## amorphous indium gallium oxide with an atomic In:Ga ratio of 1:1, O atom (of a hydroxyl; neighbours In at 2.26 Å (which has 6 O), In at 2.28 Å (5 O), In at 2.33 Å (6 O); H at 0.980 Å; 0.98 Å from the defect) at interstitial H (charge +1; as a hydroxyl; nearest metals In at 2.7 Å, In at 2.7 Å, Ga at 2.8 Å, In at 2.8 Å and In at 2.9 Å)
HSE06 ΔSCF on r2SCAN geometries results
remark: a learned potential made the glass; includes a lasting rearrangement of the glass; without the cell's charged background, about 0.2 eV higher per unit of positive charge
O 1s binding energy relative to the average for oxygen in the defect-free film: 1.39 eV

## fragmentation of surface-bound CH2OH into surface-bound CH2 and OH on the silicon-terminated (10-11) face of MoSi2 in its hexagonal form
optB88-vdW//rev-vdW-DF2 results
remark: the same calculation in rev-vdW-DF2 missed its lab check; the surface itself rearranges
activation barrier relative to the adsorbed reactant: 0.73 eV

## Au2Pb [Fd-3m], r2SCAN structure
HSE06 results
average Fermi velocity: 7.66 ×10⁵ m/s

## aqueous [InF6]³⁻ ion, octahedral, singlet
B3LYP-D4/C-PCM with 12 explicit outer waters results
av. In–F bond distance: 2.114 Å
number of solute–outer water hydrogen bonds with the solute as donor: 0.00
nHB accepted from outer-shell waters: 10